According to r²SCAN + Boltzmann transport with a constant mean free path, BeAu2 in I4/mmm, tetragonal (cell and coordinates from the r²SCAN meta-GGA) (remark: not checked against measurements) has a transverse orbital magnetoresistance Δρ/ρ (averaged over three axes, with field times mean free path at 100 T nm) of 1.3 %, a transverse orbital magnetoresistance Δρ/ρ (averaged over three axes, with field times mean free path at 1000 T nm) of 29 %, a longitudinal orbital magnetoresistance Δρ/ρ (averaged over three axes, with field times mean free path at 100 T nm) of 0.50 % and a longitudinal orbital magnetoresistance Δρ/ρ (averaged over three axes, with field times mean free path at 1000 T nm) of 8.4 %.